Calculated properties

otherwise H-terminated Si(001)-2×1, band of the Si-Si stretch of SiH3 bonded to Si (mixed with the motion of the slab's own bonds; 2 modes per cell) at the reacting site after the step Si2H6(g) → SiH3* + SiH3* (at the two atoms of one dimer (bare Si and bare Si)), A_cell = 2.4 nm²; r2SCAN+rVV10 (remark: not checked against measurements; this method's intensities are noisy on Si and Ge, and weak ones by twofold or more; the product may have lower forms); infrared intensity I⊥ (per cell, field perpendicular to the surface plane): 0.0 km/mol
amorphous SiO2 with 4.1 OH per nm², band of the O-H stretch of hydrogen-bonded OH bonded to Si (the 2nd highest in wavenumber of 3 such; one mode per cell) at the reacting site after the step O-H* + SiMe3(NMe2) → O-SiMe2(NMe2)* + CH4, 1.5 nm² cell; PBEsol (remark: not checked against measurements; one small patch, and a learned potential made the glass; the product may have lower forms; rough, from few k-points); sum of the two in-plane components of the infrared intensity per cell: 1800 km/mol